DFT results

BaCaSrFeO6 (I-4) by DFT (r2SCAN) => density of electronic states g(E) within roughly 0.4 eV on either side of the Fermi level 0.408 states/eV per atom, spin polarisation in the vicinity of the Fermi level -71.86 %, max. atomic spin moment m_s 2.473 μ_B
hexagonal intermetallic LaCoNi (P-6m2), neutral Co antisite on the Ni site (Co_{Ni}), 24-atom cell by vdW-DF2 => density of electronic states g(E) within roughly 0.4 eV on either side of the Fermi level 1.004 states/eV per atom, spin polarisation in the vicinity of the Fermi level -11.73 %, total spin magnetic moment of the cell 1.711 μ_B, max. atomic spin moment m_s 0.839 μ_B